DFT results

Compound  Space group  Theory  Formation energy [eV/atom]
YRu2NiGa4  R-3m  r2SCAN+rVV10  -0.47
rhombohedral In₂Tl₂Al₃As₇  R3m  SevenNet-0 (machine-learned potential)  -0.22
WTi2S6  P-6m2  r2SCAN+D3(BJ)  -1.24
Mg5Ni6Al  Immm  DFT-PBEsol  -0.21